Calculated properties

Crystal & Space group & Theory & Energy of formation [eV/atom] \\
\hline
Al$_{4}$SiO$_{8}$ & C2/m & DFT (r2SCAN) & -3.19 \\